DFT results

According to HSE06 hybrid DFT, samarium iridium palladium silicide (Sm2Ir3PdSi4) [P-4m2, tetragonal] has a D(E) averaged from about 0.2 eV below to about 0.2 eV above EF of 0.412 states/eV per atom, a spin polarisation near the Fermi level of 9.19 % and a largest atomic spin magnetic moment of 5.121 μB. According to MACE-MPA-0 (machine-learned potential), LaNi4Co intermetallic [Cmmm, orthorhombic] has a cell volume per atom of 14 Å³ per atom. At the SCAN level, vanadium oxide (V6O) [P-31m, trigonal] (remark: doubtful: it includes the strain energy of another functional's geometry) shows a ΔEf of -0.5 eV per atom. According to r2SCAN meta-GGA, LuInSn2 intermetallic [P4/nmm, tetragonal] (+1.5% shear, axes [110] and [001]) has a calculated electronic band gap of 0.0 eV.